First-principles data

tetragonal Mg$_3$VRh$_4$ (P4/mmm, No. 123); r2SCAN; V/N: 14.4 Å^3/atom
monoclinic SrSbS$_2$I (P2$_1$/m, No. 11); PET-OMat-S (machine-learned potential); V/N: 35.3 Å^3/atom
hexagonal Ta$_2$IrAl$_3$ (P6$_3$/mmc, No. 194); r2SCAN; V/N: 15.3 Å^3/atom
trigonal Mg$_2$SeI$_2$ (P$\bar{3}$m1, No. 164); SCAN+rVV10; V/N: 28.3 Å^3/atom
ScI3 (R-3); r2SCAN+D3(BJ); V/N: 38.3 Å^3/atom
tetragonal Ag$_2$HgGeSe$_4$ (I$\bar{4}$2m, No. 121); SevenNet-0 (machine-learned potential); V/N: 27.7 Å^3/atom
tetragonal TiTa$_5$Pt$_2$ (P$\bar{4}$m2, No. 115); AM05; V/N: 16.6 Å^3/atom
tetragonal ZrTi$_4$Co (P4/mmm, No. 123); MACE-MPA-0 (machine-learned potential); V/N: 16.8 Å^3/atom
monoclinic ordered ScP$_{0.5}$Sb$_{0.5}$ (C2/m, No. 12); r2SCAN+SOC; V/N: 21.9 Å^3/atom
rhombohedral Mn$_2$Fe$_3$Ge$_3$ (R$\bar{3}$m, No. 166); r2SCAN (remark: doubtful); V/N: 12.7 Å^3/atom
cubic Sr$_2$SiGeS$_6$ (Fm$\bar{3}$m, No. 225); MS2; V/N: 21.1 Å^3/atom
trigonal TiTaW (P3m1, No. 156); r2SCAN+D3(BJ); V/N: 16.5 Å^3/atom
orthorhombic Cs$_2$Pt$_2$NiSe$_4$ (Fmmm, No. 69); r2SCAN; V/N: 29.2 Å^3/atom
half-Heusler YbPdBi; PBEsol; V/N: 24.5 Å^3/atom
rhombohedral Sc$_2$IrPt$_3$ (R$\bar{3}$m, No. 166); PBEsol; V/N: 16.9 Å^3/atom
tetragonal Co$_8$Al (I4/mmm, No. 139); r2SCAN; V/N: 11.1 Å^3/atom
cubic Ni$_2$In$_3$Sn (Pn$\bar{3}$m, No. 224); HSE06; V/N: 19.5 Å^3/atom
trigonal Ba$_2$MgH$_6$ (P$\bar{3}$m1, No. 164); LDA; V/N: 13.2 Å^3/atom
tetragonal Hg$_2$ZnTe$_3$ (I$\bar{4}$m2, No. 119); PET-MAD-S 1.6 (machine-learned potential); V/N: 33.0 Å^3/atom
tetragonal Si$_4$CSn$_2$Ge (P$\bar{4}$m2, No. 115); r2SCAN; V/N: 20.7 Å^3/atom
tetragonal Sc$_4$RuZn (P4/mmm, No. 123); PBEsol; V/N: 19.6 Å^3/atom
orthorhombic TaTiCu$_3$Ga (Amm2, No. 38); HSE06; V/N: 14.4 Å^3/atom
tetragonal Sn$_3$Pb (I$\bar{4}$2d, No. 122); PBEsol; V/N: 28.1 Å^3/atom
tetragonal ordered Hg$_{0.75}$Zn$_{0.25}$Se (I$\bar{4}$2m, No. 121); HSE06; V/N: 27.7 Å^3/atom